Computed values

r²SCAN ΔSCF on r²SCAN+rVV10 geometries predicts that a surface O atom (bonded to Si, and to Hf of the adsorbate; 0.1 Å above the adsorbate-free surface's top heavy atom) beside the adsorbed product of the step O-Hf(MeCp)2(OMe)* → O-HfH(MeCp)2* + H2C=O (earlier: Hf(MeCp)2Me(OMe) binds at O-H and loses Me as CH4) on α-cristobalite SiO2(101) with 4.9 single silanols per nm² (coverage 0.61 per nm²) (remark: its lab check passed, but had no case like this; the product may have lower forms) has a core-level O 1s binding energy (from the vacuum level of the adsorbate-free surface, calibrated to one measured line) of 536.54 eV, a core-level O 1s binding-energy shift (relative to the substrate's own line) of -1.44 eV, an initial-state part of the O 1s shift (relative to the substrate's own line) of -0.67 eV and a final-state (screening) part of the O 1s shift (relative to the substrate's own line) of -0.77 eV.